PBEsol predicts that the band of the bend of CH bonded to two C and Ru (mixed with the C-C stretch of CH bonded to two C and Ru; the 2nd highest in wavenumber of 3 such; 3 modes per cell) at the reacting site before the step O-H* + O-Ru(EtCp)* → (O)2Ru* + EtCpH (earlier: Ru(EtCp)(dmpd) binds at O-H and loses dmpd as Hdmpd; dmpd = 2,4-dimethylpentadienyl) on amorphous SiO2 with 4.1 OH per nm² (1.5 nm² cell) (remark: not checked against measurements; one small patch, and a learned potential made the glass; rough, from few k-points) has an infrared intensity (per cell, summed over both in-plane directions) of 26 km/mol.